[HISS] monoclinic HfO2 in P21/c, interstitial C, net spin 1 μB at charge +1 and 0 μB at charge 0 (remark: such barriers missed their lab check, and real ones can be far lower): classical capture barrier from the configuration-coordinate curves (electron capture at charge +1) = 0.05 eV, Marcus capture barrier (electron capture at charge +1) = 0.05 eV
[r²SCAN] beta-Si3N4, Sn dopant on a Si site, net magnetization 0 μB (q = 0), 1 μB (q = -1) (remark: one charge is never the lowest (negative U); the carrier changes its orbital on the way; from an extrapolated curve; such barriers missed their lab check, and real ones can be far lower): classical capture barrier from the configuration-coordinate curves (electron capture at charge 0) = 0.16 eV, Marcus capture barrier (electron capture at charge 0) = 0.17 eV, Marcus capture barrier (hole capture at charge -1) = 1.33 eV
[r²SCAN] diamond cubic Si in Fd-3m, interstitial Be, net spin 1 μB at charge +1 and 0 μB at charge 0, in a metastable form at charge 0 (remark: from an extrapolated curve; such barriers missed their lab check, and real ones can be far lower): classical capture barrier from the configuration-coordinate curves (electron capture at charge +1) = 0.08 eV
[HISS] HfZrO4 in Pc, vacancy of O, on the O site with 2 Hf + 1 Zr neighbours at a mean 2.11 Å, net spin 0 μB at charge +2 and 1 μB at charge +1 (remark: the host also self-traps holes; such barriers missed their lab check, and real ones can be far lower): classical capture barrier from the configuration-coordinate curves (hole capture at charge +1) = 2.36 eV, Marcus capture barrier (hole capture at charge +1) = 1.91 eV
[r²SCAN] quartz (SiO2) in P3_221, Be dopant on a Si site, net magnetization 1 μB (q = +1), 0 μB (q = 0) (remark: the same atoms are lower as another defect; the spin is unsure; from an extrapolated curve; such barriers missed their lab check, and real ones can be far lower): classical capture barrier from the configuration-coordinate curves (hole capture at charge 0) = 0.15 eV, Marcus capture barrier (hole capture at charge 0) = 0.16 eV
[DD-r2SCAN] GaN, N-on-Ga antisite, net magnetization 1 μB (q = -1), 2 μB (q = -2) (remark: the spin is unsure; from an extrapolated curve; such barriers missed their lab check, and real ones can be far lower): classical capture barrier from the configuration-coordinate curves (hole capture at charge -2) = 1.99 eV
[HSE06] β-Ga2O3 in C2/m, Cr dopant on a Ga site, Ga site in a shell of 4 O, mean radius 1.84 Å, charge states +3 and +2 with net moments of 0 μB and 1 μB respectively (remark: such barriers missed their lab check, and real ones can be far lower): classical capture barrier from the configuration-coordinate curves (electron capture at charge +3) = 1.65 eV, Marcus capture barrier (electron capture at charge +3) = 1.64 eV
[DD-r2SCAN] monoclinic ZrO2 in P2_1/c, Te dopant on an O site, 4-coordinate O site, mean O–Zr bond length 2.21 Å, spin-only moments 1 μB (charge +3) and 0 μB (charge +2), charge +2 in a higher-lying local minimum (remark: it has rearranged away from the named sites; one charge is never the lowest (negative U); the host also self-traps holes; such barriers missed their lab check, and real ones can be far lower): classical capture barrier from the configuration-coordinate curves (hole capture at charge +2) = 0.87 eV, Marcus capture barrier (hole capture at charge +2) = 0.47 eV
[HSE06] 4H-SiC in P63mc, interstitial H next to interstitial N, net spin 1 μB at charge +1 and 0 μB at charge 0 (remark: such barriers missed their lab check, and real ones can be far lower): classical capture barrier from the configuration-coordinate curves (electron capture at charge +1) = 2.20 eV, Marcus capture barrier (electron capture at charge +1) = 2.07 eV, classical capture barrier from the configuration-coordinate curves (hole capture at charge 0) = 0.01 eV, Marcus capture barrier (hole capture at charge 0) = 0.01 eV
[DD-r2SCAN] α-Al2O3, S dopant on an O site, net magnetization 1 μB (q = +5), 0 μB (q = +4) (remark: it has rearranged away from the named sites; an unsure charge correction; such barriers missed their lab check, and real ones can be far lower): classical capture barrier from the configuration-coordinate curves (hole capture at charge +4) = 0.03 eV, Marcus capture barrier (hole capture at charge +4) = 0.03 eV
[HSE06] Ge, single vacancy, net magnetization 1 μB (q = -3), 0 μB (q = -4) (remark: such barriers missed their lab check, and real ones can be far lower): classical capture barrier from the configuration-coordinate curves (electron capture at charge -3) = 0.00 eV, Marcus capture barrier (electron capture at charge -3) = 0.00 eV, Marcus capture barrier (hole capture at charge -4) = 1.95 eV
[DD-r2SCAN] A-La2O3, La vacancy defect, total spin moment of 0 μB in the -1 charge state and 1 μB in the -2 charge state, with a metastable structure in the -2 charge state (remark: a lower electronic state was found; one charge is never the lowest (negative U); the carrier changes its orbital on the way; one vibration describes it poorly; the host also self-traps holes; such barriers missed their lab check, and real ones can be far lower): classical capture barrier from the configuration-coordinate curves (hole capture at charge -2) = 0.04 eV, Marcus capture barrier (hole capture at charge -2) = 0.04 eV